At the HSE06 hybrid DFT level, rock-salt PbTe (Fm-3m) (+0.75% uniaxial strain along [110]) shows a calculated E_gap of 1.17 eV. In the lab, unstrained PbTe (Fm-3m) shows a band gap of 0.31 eV (direct).
At the DFT (PBEsol) level, In4Al2AsPSb4 (C2) (pressure: 1 GPa) (remark: without LO-TO splitting) shows a top zone-centre optical mode of 348 1/cm.
According to DFT (PBEsol), In4Ga3Sb2As5 (R3m) has an isotropic shear modulus μ (Hill approximation) of 28.53 GPa, an E_VRH of 73.07 GPa, a C11 of 98.12 GPa, a C12 of 37.14 GPa, a C13 of 30.14 GPa and a C33 of 108.0 GPa.
According to DFT (PBEsol), tetragonal SrMoO4 has a formation energy from the elements of -2.61 eV per atom. In the lab, SrMoO4 (I41/a) shows a formation enthalpy of -370 kcal/mol (298 K).
According to SCAN+rVV10, ScIr2Ga (Fm-3m) (under biaxial strain of -1% in the (110) plane) has an electronic DOS in a window of about ±0.2 eV centered on the Fermi energy of 0.075 states/eV per atom, an E(ε) − E(0) of 3.883 meV/atom and a mean in-plane normal stress in the tension-positive convention of -4.657 GPa.
According to DFT (PBEsol), Cu2STe (P-4m2) (under biaxial strain of +1.6% in the (100) plane) has a room-temperature resistivity of 26.9 micro-ohm cm.
According to SG4, InAlS2 (I4/mcm) has a frequency of the lowest Γ-point optical mode (negative values denote imaginary frequencies) of 42.12 1/cm.
According to N12-SX, InGaTe2I2 (P1) has a calculated E_gap of 1.48 eV.
According to DFT (PBEsol), CsAgPo (P4/nmm) has a volume of 36.4 Å^3/atom.
At the MS1 level, Ti3VSi2 (Cmmm) shows an electronic DOS in a window of about ±0.2 eV centered on the Fermi energy of 0.706 states/eV per atom.
According to SCAN+rVV10, Y3CuAl5 (P-62m) has an electronic DOS in a window of about ±0.2 eV centered on the Fermi energy of 0.387 states/eV per atom.
According to DFT (PBEsol), Li2MgCdAs2 (P-4m2) has a C13 of 29.26 GPa, a C33 of 92.68 GPa, a C44 of 36.49 GPa, a Poisson's ratio from the Hill-averaged bulk and shear moduli of 0.221, an isotropic aggregate VP of 4.811 km/s and an isotropic aggregate VS of 2.878 km/s.
According to DFT (PBEsol), Ir7Zn (Fm-3m) (remark: without LO-TO splitting) has a top zone-centre optical mode of 217 1/cm.
At the PET-MAD-S 1.6 (machine-learned potential) level, MgHgBe2Te4 (P3m1) (remark: without LO-TO splitting) shows a top zone-centre optical mode of 476 1/cm.
According to PET-MAD-S 1.6 (machine-learned potential), Ti2TaVGe2 (P-4m2) has a formation energy from the elements of -0.59 eV per atom.
At the DFT (PBEsol) level, HfLi2 (P6/mmm) shows a room-temperature resistivity of 34.4 micro-ohm cm.